Calculated properties

DFT-r2SCAN gives HfFe₃Ge₂ [P6₃/mmc, no. 194] a width of hyperbolic range of 0.00 eV and a mean interband ε2 from 800 to 2500 nm of 39.
DFT-r2SCAN predicts that Ti2RhGa [P4/mmm] has a width of hyperbolic range of 0.00 eV and a mean interband ε2 from 800 to 2500 nm of 49.
DFT-r2SCAN gives bct indium a width of hyperbolic range of 0.00 eV and a mean interband ε2 from 800 to 2500 nm of 33.
DFT-r2SCAN gives Y₅Pd₂Sb [I4/mcm, no. 140] a width of hyperbolic range of 0.00 eV and a mean interband ε2 from 800 to 2500 nm of 39.
DFT-r2SCAN gives Mg₂Rh₃As [R3̄m, no. 166] a width of hyperbolic range of 0.00 eV and a mean interband ε2 from 800 to 2500 nm of 39.
r2SCAN+rVV10 predicts that La₈Ge₃Te₄S [R3̄m, no. 166] has a width of hyperbolic range of 0.00 eV and a mean interband ε2 from 800 to 2500 nm of 4.9.
DFT-r2SCAN gives Mg5Zn2Sn [I4/mcm] a width of hyperbolic range of 0.00 eV and a mean interband ε2 from 800 to 2500 nm of 64.
DFT-r2SCAN gives CaPdAg₂ [Cmcm, no. 63] a width of hyperbolic range of 0.00 eV and a mean interband ε2 from 800 to 2500 nm of 31.